Simulation summary

At the MACE-MPA-0+D3(BJ) (machine-learned potential) level, ordered Ge0.5Si0.5C in P-6m2, hexagonal shows a V/N of 14 Å³/atom.